- bare Rh(111) surface, reaction OH* → O* + H* (ligand's decomposition on a metal; following H2O → OH* + H), 0.99 nm² cell: RPBE//r2SCAN+rVV10 (remark: not checked against measurements; its electronic state is in doubt; r2SCAN+rVV10's magnetism here may be an artefact) reaction energy -0.20 eV
- the reaction SiH2Cl2* → SiH2Cl* + Cl* on Si-terminated C54-TiSi2(111) precovered with 10.3 Cl per nm², 1.36 nm² cell: RPBE//rev-vdW-DF2 (remark: the layer has a lower arrangement that the search missed; the surface itself rearranges; counts from the reactant's rearranged layer; may include a further rebuilding of the surface; only an estimate, as no saddle converged) energy of the transition state relative to the gas-phase reactant 4.27 eV
- lutetium-doped wurtzite AlN (8.33% of cation sites), stress-free, one quasi-random Al44Lu4N48 cell, lowest unconstrained path found for polarization reversal in 48 formula units: HSE06 on r2SCAN+rVV10 geometries (remark: not checked against measurements) switching barrier 72.7 meV per formula unit
- gas-phase ion-pair formation e⁻ + Ir(hfac) → Ir⁺ + hfac⁻ + e⁻, hfac: hexafluoroacetylacetonato: r2SCAN-D4//ωB97X-D3(BJ) (remark: not checked against measurements; includes a large, rough spin-orbit shift; a ground state's spin is unsure) thermochemical threshold energy at 0 K 8.57 eV
- gas-phase dissociation NiCp(allyl)⁻ → Ni(allyl)⁻ + Cp: ωB97M-V//ωB97X-D3(BJ) (remark: not checked against measurements) dissociation energy at 0 K 3.66 eV
- interstitial H near the interface of amorphous HfO2 on amorphous InGaZnO4, 1.8 Å into the amorphous HfO2 from interface 1, bonded to 1 O at charge +1, bonded to 1 In + 1 Zn at charge -1: TASK (remark: one site in one model; shallow levels aren't counted) stable charge across the gap of amorphous InGaZnO4 1 e
- LuCu2 (Imma), r2SCAN structure, axes a < b < c: r2SCAN + SOC + Boltzmann transport with a constant mean free path (remark: the same calculation in r2SCAN missed its lab check) ordinary weak-field Hall coefficient at 295 K (negative if electron-like) (field along a) -0.624 ×10⁻¹⁰ m³/C, ordinary weak-field Hall coefficient at 295 K (negative if electron-like) (field along b) 0.346 ×10⁻¹⁰ m³/C, ordinary weak-field Hall coefficient at 295 K (negative if electron-like) (field along c) 1.48 ×10⁻¹⁰ m³/C, ordinary weak-field Hall coefficient at 295 K (negative if electron-like) (averaged over directions) 0.401 ×10⁻¹⁰ m³/C
- reaction NiCp2* → Ni(cyclo[CCHCHCHCH])(Cp)* + H* on Ni(111): harmonic transition-state theory on rev-vdW-DF2 (remark: this method missed its lab check on barriers) log10 of the forward rate constant in s⁻¹ (200 °C) 5.7, log10 of the forward rate constant in s⁻¹ (300 °C) 7.0, log10 of the forward rate constant in s⁻¹ (400 °C) 7.9, log10 of the backward rate constant in s⁻¹ (300 °C, per site at unit coverages) -9.0, log10 of the reaction probability per collision from the gas (300 °C) 0.0
- breakdown of Al(C2H5)2Br already adsorbed on Al/Sc-terminated Al3Sc(111) into Al(C2H5)Br* and C2H5*: harmonic transition-state theory on rev-vdW-DF2 (remark: this method missed its lab check on barriers) log10 of the forward rate constant in s⁻¹ (200 °C) 6.6, log10 of the forward rate constant in s⁻¹ (300 °C) 7.5, log10 of the forward rate constant in s⁻¹ (400 °C) 8.2, log10 of the backward rate constant in s⁻¹ (300 °C, per site at unit coverages) 7.3, log10 of the reaction probability per collision from the gas (300 °C) 0.0
- PH3 on hydroxylated wurtzite ZnO (10-10) with 3.0 on-top OH, 3.0 bridging OH and 3.0 co-adsorbed H2O molecules per nm², coverage 0.75 per nm², intact: RPBE-D3//r2SCAN+rVV10 (remark: not checked against measurements) adsorption energy (negative if bound) -0.31 eV
- amorphous InGaZnO4 (cooled at 270 K/ps), O atom (bonded to 3 Ga; 2.90 Å from the defect) at an O vacancy (charge 0; the missing O was bonded to 1 Ga and 2 Zn; nearest metals Ga at 1.5 Å, Zn at 1.7 Å, Zn at 1.9 Å, Ga at 2.7 Å and Ga at 2.7 Å): LAK on r2SCAN geometries (remark: such values missed their lab check; a learned potential made the glass; includes a lasting rearrangement of the glass) quadrupole coupling C_Q of ¹⁷O 6.31 MHz
- the gas-phase dissociative electron attachment e⁻ + MoO2F2 → MoO2F⁻ + F: ωB97M-V//ωB97X-D3(BJ) (remark: not checked against measurements) thermochemical threshold energy at 0 K 3.22 eV
- Mo_Ni in a-Ni55W45, mean over sites: r2SCAN (remark: not checked against measurements; a learned potential made the glass; only 2 sites gave a value; sites were chosen for an easy hop of the host's atom) binding energy to a neighbouring Ni vacancy (positive if they attract) 0.01 eV
- gaseous CBr3I, name: tribromoiodomethane: ωB97X-D3(BJ) zero-point energy 0.199 eV, lowest harmonic wavenumber 116 cm-1, highest harmonic wavenumber 732 cm-1
- a-Al2O3 (7.2 OH/nm²), full inhibitor layer of 1,2,4-triazole (bound by triazole + OH* → C2H2N3* + H2O), 1.11 nm² cell, 2.7 molecules per nm²: r2SCAN+rVV10 (remark: another form might fill its gaps; one patch of a glass that a learned potential made; sensitive to the site; some protons have moved; the slab has a lower form) mean length of the N-Al bonds to the surface 1.97 Å, mean Bader charge of a molecule's largest adsorbed fragment -0.58 e, change in the cell's dipole moment from the uninhibited surface (positive if its positive end points outward) -0.35 e Å
- bare Mo(110) surface, reaction C6H17N2Si* + H2O → SiMe2(NMe2)2 + OH* at a full inhibitor layer of bis(dimethylamino)dimethylsilane (bound by SiMe2(NMe2)2 → SiC6H17N2* + ½ H2; 2.0 per nm²), 1.54 nm² cell: rev-vdW-DF2//r2SCAN+rVV10 (remark: r2SCAN+rVV10 missed its lab check on layers' densities and losses; other bonds change too) reaction energy (from the separated reactants to the adsorbed products) -0.79 eV, reaction energy (from the separated reactants to the separated products) 0.00 eV, desorption energy of the gaseous product 0.79 eV
- gas-phase dissociation InMe2(iBu) → InMe(iBu) + CH3: r2SCAN-D4//ωB97X-D3(BJ) (remark: not checked against measurements) bond dissociation energy at 0 K 2.43 eV
- In4PdSr (Cmcm, #63), r2SCAN structure, axes a < c < b: HSE06 + Boltzmann transport with a constant mean free path (remark: the same calculation in r2SCAN missed its lab check) apparent carrier density from the size of the mean Hall coefficient at 295 K 4.72 ×10²² cm⁻³, Hall mobility at 295 K per nm of mean free path 0.779 cm²/(V s)
- a-Si3N4 surface bearing 4.3 NH2 groups and 4.3 NH groups per nm², reaction [C4H10N]H* + Ru(EtCp)2 → [C4H10N]Ru(EtCp)* + EtCpH (Ru(EtCp)2 = bis(ethylcyclopentadienyl)ruthenium) at a full inhibitor layer of butylamine (bound by BuNH2 → C4H11N*; 1.7 per nm²), 1.16 nm² cell: HSE06-D3(BJ)//r2SCAN+rVV10 (remark: not checked against measurements; a spectator ligand has slipped on or left its metal; its edge-sharing tetrahedra may be unusually reactive; one patch of a glass that a learned potential made; other bonds change too; the slab has a lower form) reaction energy (from the separated reactants to the adsorbed products) 2.33 eV
- non-crystalline In–Ga–Zn oxide with [In]:[Ga]:[Zn] = 1:1:4, O atom (bonded to 1 Ga and 3 Zn; to 1 In, 1 Ga and 2 Zn without the defect; 3.07 Å from the defect) at interstitial H (charge -1; as a hydroxyl; nearest metals Zn at 2.2 Å, Zn at 2.3 Å, In at 2.5 Å, Zn at 2.7 Å and Zn at 2.9 Å): r2SCAN (remark: not checked against measurements; a learned potential made the glass; metals trap two of the electrons, and in HSE06 such forms are almost never as stable as charge +1; includes a lasting rearrangement of the glass; without the cell's charged background, about 0.2 eV higher per unit of positive charge; with the core hole its sign may differ) initial-state O 1s binding-energy shift (relative to its element's mean in the defect-free film) 0.36 eV, initial-state O 1s binding-energy shift (relative to the same atom without the defect) 0.21 eV
- reaction Ir(acac)* + H* → Ir* + Hacac* on IrSi(011), Hacac: acetylacetone (enol), acac: acetylacetonate: non-spin-polarized r2SCAN+rVV10//rev-vdW-DF2 (remark: the same calculation in rev-vdW-DF2 missed its lab check; these minima needn't be the lowest) forward barrier from the local minimum just before the transition state 1.023 eV, reverse barrier from the local minimum just after the transition state 0.254 eV
- silicon dangling bond with two Si neighbors and one O neighbor, near the interface between Si(001) and SiO2, 1.2 Å into the Si from interface 1, total charge 0, reaction: Si-H + HF → Si-F + H2: r2SCAN (remark: one path at one site in one model; the reactants have a lower arrangement; only H's modes are counted; not checked against measurements) zero-point correction to the forward barrier (with hydrogen) -0.126 eV, zero-point correction to the forward barrier (with deuterium) -0.089 eV, zero-point correction to the reverse barrier (with hydrogen) 0.078 eV, zero-point correction to the reverse barrier (with deuterium) 0.055 eV, zero-point correction to the reaction energy (with hydrogen) -0.204 eV, zero-point correction to the reaction energy (with deuterium) -0.145 eV
- bare Cu(111), reaction CoCp2 → Co(C5H5)* + C5H5* (CoCp2 = bis(cyclopentadienyl)cobalt) at a full inhibitor layer of butanethiol (bound by BuSH → C4H9S* + ½ H2; 6.1 per nm²), 1.48 nm² cell, gas at 10 Pa: transition-state theory on rev-vdW-DF2//r2SCAN+rVV10 (remark: not checked against measurements; a surface atom is drawn up, over an unknown barrier; from a constrained structure, not a true saddle; the final products' energy is unknown; with estimated vibrations) log10 of the net rate per site in s⁻¹, ignoring competing reactions (150 °C) -35.3, log10 of the net rate per site in s⁻¹, ignoring competing reactions (250 °C) -28.6, log10 of the net rate per site in s⁻¹, ignoring competing reactions (350 °C) -23.9
- Be-doped rock-salt MgO (4 Be replacing Mg in 16 formula units), one quasi-random cell, (001) film at +1% biaxial strain, space group P1: r2SCAN+rVV10 (remark: not checked against measurements) effective coordination number of Mg 5.8, largest displacement of Mg from its ideal site 0.26 Å, largest displacement of O from its ideal site 0.31 Å
- O(2×2)/Ru(0001) surface with hcp-site O at 1/4 ML coverage, C atom (bonded to O and Ru, and to 3 Ru of the surface; one of 3 alike) of intact adsorbed tricarbonyl(2,3-dimethylbutadiene)ruthenium, coverage 0.99 per nm²: r2SCAN ΔSCF on r2SCAN+rVV10 geometries (remark: its lab check passed, but had no case like this; at best metastable, as a reacted form is lower) core-level C 1s binding energy (from the Fermi level, calibrated to one measured line) 285.45 eV
- gas-phase reaction La(iPr-amd)3 + H2O → La(OH)(iPr-amd)2 + HiPr-amd, iPr-amd: N,N'-diisopropylacetamidinato: PBE0-D3(BJ) (remark: not checked against measurements) reaction enthalpy at 298 K 21.7 kJ/mol, reaction entropy at 298 K and 1 bar 83 J/(mol K)
- gas-phase reaction GeH3(OMe) → GeH2 + MeOH: transition-state theory on ωB97M(2)//PBE0-D3(BJ) (remark: not checked against measurements) log10 of the high-pressure rate constant in s⁻¹ (200 °C) -13.0, log10 of the high-pressure rate constant in s⁻¹ (300 °C) -8.4, log10 of the high-pressure rate constant in s⁻¹ (400 °C) -5.1
- CuAl2 (I4/mcm), free-standing 1.48 nm diameter [110] nanowire, 102 atoms per repeat, as Al68Cu34, 300 K, current along the wire: RPBE on rescaled r2SCAN geometries (remark: not checked against measurements; the k-mesh may miscount a channel) ballistic conductance (Fermi level shifted by -0.2 eV) 9.23 G₀, ballistic conductance (Fermi level shifted by -0.1 eV) 11.6 G₀, ballistic conductance (Fermi level shifted by +0.1 eV) 11.9 G₀, ballistic conductance (Fermi level shifted by +0.2 eV) 11.9 G₀
- lanthanum-doped TiO2 anatase with interstitial hydrogen (2 La in place of Ti and 2 H_int in 8 formula units), lowest arrangement found, stress-free, space group P-1, the ideal anatase cell's axes a ≤ b: PBEsol (remark: the same calculation in r2SCAN+rVV10 missed its lab check; the anatase cell is partly reconstructed) soft-mode frequency along a 245 cm-1, soft-mode frequency along b 229 cm-1, soft-mode frequency along c 149 cm-1, soft-mode share of the ionic permittivity along a 0.19, soft-mode share of the ionic permittivity along b 0.30, soft-mode share of the ionic permittivity along c 0.23
- In-doped Si (Fd-3m, 7.7×10²⁰ cm⁻³, 1.56 at.% substitutional In), periodic array of neutral dopants, at the undoped r2SCAN lattice, no spin-orbit coupling: r2SCAN (remark: the same calculation in HSE06 missed its lab check) calculated change in the band gap on doping (between the host-like band edges) -0.146 eV
- a-HfO2 (6.7 OH/nm²), reaction C3H9Si* + H2O → C3H10OSi + H* at a full inhibitor layer of chlorotrimethylsilane (bound by SiMe3Cl + H* → SiC3H9* + HCl; 2.5 per nm²), 1.19 nm² cell, gas at 10 Pa: transition-state theory on optB88-vdW//r2SCAN+rVV10 (remark: r2SCAN+rVV10 missed its lab check on layers' densities and losses; one patch of a glass that a learned potential made; with estimated vibrations) log10 of the rate constant of the reaction from the adsorbed state in s⁻¹ (250 °C) -7.5
- RhSi (Pnma, #62), 0.2 at.% excess Si: RPBE + transition-state theory with r2SCAN vibrations (remark: the same calculation in r2SCAN missed its lab check on diffusion in compounds; a lower path may exist) Arrhenius activation energy at 300 °C of the net-transport (not tracer) diffusivity of Rh (along a) 2.94 eV, log10 of the net-transport (not tracer) diffusivity of Rh in cm²/s at 100 °C (along a) -41.8, log10 of the net-transport (not tracer) diffusivity of Rh in cm²/s at 300 °C (along a) -28.4, log10 of the net-transport (not tracer) diffusivity of Rh in cm²/s at 400 °C (along a) -24.5